Formula & System & Method & Remark & Shortest Ta–N bond length [angstrom] & Length of the longest tantalum–nitrogen bond [angstrom] & Length of the Ta-Mo bond to the adsorbed species [angstrom] \\
\hline
bare θ-TaN(0001), ending in Ta & surface Ta atom (bonded to 3 N, and to Mo of the adsorbate; level with the adsorbate-free surface's top heavy atom) beside reacted MoCl5 (split into Cl2Mo (on Ta) and 3 × Cl (on Ta)), adsorption density 1.12 nm⁻² & r2SCAN+rVV10 & the surface is metastable, as it has a lower form; other products may be lower & 2.23 & 2.25 & 2.55 \\